Computed values

With GGA-PBEsol, we obtain for the (100) surface of TiPd5Cu2 (space group I4/mmm) (7.9 Å film) a surface energy of 1.96 J/m2.

Calculations on Mo1 Re1 S8 W2 (space group Imm2, No. 44) with rev-vdW-DF2 (remark: doubtful: the average over energy may be far from the value at the Fermi level itself, and can even change the other way) yield a density of states within about 0.4 eV of the Fermi level of 0.248 states/eV per atom.

Calculations on neutral interstitial La in Bi9 La2 Sr1 (space group P4/mmm, No. 123) (supercell of 24 atoms) with r²SCAN (remark: doubtful) yield a density of states within about 0.4 eV of the Fermi level of 0.445 states/eV per atom.

Calculations on Cu1 Ru1 Zn2 (space group R$\bar{3}$m, No. 166) with HSEsol (remark: doubtful) yield a density of states within about 0.2 eV of the Fermi level of 0.308 states/eV per atom.

With OFR2, we obtain for Cr1 N3 Zr2 (space group Immm, No. 71) (remark: doubtful: it includes the strain energy of another functional's geometry) an energy of formation of -1.51 eV/atom.

Calculations on Cu8 Nb1 V3 (space group C2/m, No. 12) with BEEF-vdW yield a density of states within about 0.4 eV of the Fermi level of 0.859 states/eV per atom and an energy of mixing from NbCu2 and VCu2 in the Immm structure of 0.763 meV/atom.

Calculations on a neutral Sn vacancy in HfZrSn (space group Pnma) (24-atom cell, from the pure elements) with OFR2 (remark: doubtful: it includes the strain energy of another functional's geometry) yield a defect formation energy of 3.79 eV.

With r²SCAN, we obtain for the (001) surface of La2Rh2Zn (space group C2/c) (3.8 Å film) a density of states within about 0.2 eV of the Fermi level of 0.582 states/eV per atom.

Calculations on a Na-on-Sr substitution in orthorhombic strontium tin oxide (space group Pnma, No. 62) (site fraction 1/8) with HSE yield a substitution energy of 5.91 eV.

Calculations on a neutral Sc antisite on the Y site (site 2 of 3) in Ga1 N6 Sc2 Y3 (space group Cm, No. 8) (supercell of 36 atoms) with r2SCAN+SOC yield a calculated widest gap near the Fermi level of 1.108 eV and a calculated gap between filled and empty levels of 1.108 eV.

Calculations on a Zn-on-Mn substitution in Ca3 Mn1 Ni1 O6 (space group R$\bar{3}$c, No. 167) (site fraction 1/4) with BEEF-vdW (remark: not the ground state) yield a net spin moment of the cell of 19 μB and a largest spin moment on one atom of 2.699 μB.

With r²SCAN, we obtain for an Al-on-Pd substitution in Ge1 Ni1 Pd1 (space group P4/nmm, No. 129) (site fraction 1/8) a substitution energy of 1.62 eV.